crystal & space group & system & theory & result & experiment \\
\hline
trigonal LiMg2O2F & P-3m1 & - & r²SCAN+U & ρ_calc 2.97 g/cc & - \\
tetragonal Bi2Ti2O7 & P4_12_12 & - & r²SCAN+rVV10 & ρ_calc 7.42 g/cc; ΔE vs. competing phases 35 meV atom⁻¹; cohesive energy per atom 5.63 eV/atom & - \\
tetragonal KPtSi2P & I4mm & - & DFT (PBEsol) & ρ_calc 5.96 g/cc; ΔE vs. competing phases 146 meV atom⁻¹; D(EF) 0.35 per eV per atom & - \\
trigonal CsYP2Se6 & P312 & - & r²SCAN+rVV10 & ρ_calc 3.61 g/cc; ΔE vs. competing phases 59 meV atom⁻¹; cohesive energy per atom 3.75 eV/atom & - \\
hexagonal MgSe & P6_3/mmc & - & r²SCAN+rVV10 & ρ_calc 3.52 g/cc; cohesive energy per atom 3.67 eV/atom & MgSe (cubic): density = 4.2 g/cm³; MgSe (phase not stated): cohesive energy = 662 kJ/mol (heats of formation) \\
orthorhombic Ir3Sn2Sb & Cmcm & - & r²SCAN+rVV10 & ρ_calc 13.43 g/cc; ΔE vs. competing phases 9 meV atom⁻¹; cohesive energy per atom 5.63 eV/atom; D(EF) 0.39 per eV per atom & - \\
tetragonal Nb2Ni & P4_2/mnm & - & DFT (r2SCAN) & ρ_calc 8.76 g/cc; ΔE vs. competing phases 50 meV atom⁻¹; cohesive energy per atom 5.96 eV/atom; D(EF) 0.89 per eV per atom & - \\
orthorhombic La2Au6Cd & Fmmm & treated as non-magnetic & DFT (r2SCAN) & ρ_calc 13.17 g/cc; cohesive energy per atom 3.92 eV/atom; D(EF) 0.497 per eV per atom & - \\
BaAg4Al & P-6m2 & - & DFT (r2SCAN) & ρ_calc 7.34 g/cc; ΔE vs. competing phases 64 meV atom⁻¹; cohesive energy per atom 3.02 eV/atom; D(EF) 0.48 per eV per atom & - \\
hexagonal NaBO2 & P6_3/m & - & DFT (r2SCAN) & ρ_calc 2.10 g/cc; ΔE vs. competing phases 66 meV atom⁻¹; cohesive energy per atom 5.61 eV/atom & NaBO2 (hexagonal, R-3c): density = 2.464 g/cm³ \\
orthorhombic ordered Hg0.5Cd0.5As2 & C222_1 & - & r²SCAN+rVV10 & ρ_calc 6.78 g/cc; ΔE vs. competing phases 20 meV atom⁻¹; cohesive energy per atom 2.43 eV/atom & - \\
orthorhombic LaTiO2N & I2_12_12_1 & - & DFT (r2SCAN) & ρ_calc 6.29 g/cc; ΔE vs. competing phases -17 meV atom⁻¹; cohesive energy per atom 6.81 eV/atom & - \\
Sr3Cu4O8 & P21/c & - & r²SCAN+U & ρ_calc 5.21 g/cc; ΔE vs. competing phases -17 meV atom⁻¹ & - \\
monoclinic Sc3TiN3 & Cm & - & DFT (PBEsol) & ρ_calc 4.33 g/cc; ΔE vs. competing phases 41 meV atom⁻¹; D(EF) 0.41 per eV per atom & - \\
rhombohedral Ti2InC & R-3m & - & DFT (r2SCAN) & ρ_calc 6.15 g/cc; cohesive energy per atom 5.61 eV/atom; D(EF) 0.323 per eV per atom & Ti2InC (P63/mmc): density = 6.2 g/cm³ (theoretical density from lattice parameters) \\
tetragonal AgHg2AlTe4 & I-42m & - & r²SCAN+rVV10 & ρ_calc 6.69 g/cc; ΔE vs. competing phases 2 meV atom⁻¹; cohesive energy per atom 2.56 eV/atom & - \\
1T-TaS2 & P-3m1 & - & rev-vdW-DF2 & ρ_calc 7.08 g/cc; ΔE vs. competing phases 20 meV atom⁻¹; D(EF) 0.50 per eV per atom & density = 7.16 g/cm³ (1s, x-ray) \\
trigonal KYMg4Se6 & P-3m1 & - & DFT (r2SCAN) & ρ_calc 3.55 g/cc; ΔE vs. competing phases 22 meV atom⁻¹; cohesive energy per atom 3.90 eV/atom & - \\
CaY2S4 & Fd-3m & - & DFT (r2SCAN) & ρ_calc 3.04 g/cc; ΔE vs. competing phases 43 meV atom⁻¹; cohesive energy per atom 5.54 eV/atom & CaY2S4 (Yb3S4 type, Pnma): density = 3.48 g/cm³ (low-temperature modification, X-ray) \\
hexagonal LuTa7O19 & P-6c2 & - & DFT (r2SCAN) & ρ_calc 8.75 g/cc; ΔE vs. competing phases 5 meV atom⁻¹; cohesive energy per atom 7.40 eV/atom & - \\
CsSn2Br5 & I4/mcm & - & r²SCAN+rVV10 & ρ_calc 4.74 g/cc; cohesive energy per atom 3.07 eV/atom & - \\
Sb4TeS5 & Pmc21 & - & r²SCAN+D4 & ρ_calc 4.72 g/cc & - \\
Ba3LaAlGeO8 & P21 & - & DFT (r2SCAN) & ρ_calc 5.77 g/cc; ΔE vs. competing phases 12 meV atom⁻¹; cohesive energy per atom 5.93 eV/atom & - \\
tetragonal Ir2FeSn & I4/mmm & - & DFT (r2SCAN) & ρ_calc 15.26 g/cc; cohesive energy per atom 5.68 eV/atom; D(EF) 0.246 per eV per atom & - \\